LDA run on Zn₄AgAuCu in P2/m (remark: doubtful: it includes the strain energy of another functional's geometry) finished: formation energy referenced to the R3̄m phases of Au₂AgZn₄ and Cu₂AgZn₄ = 15.58 meV/atom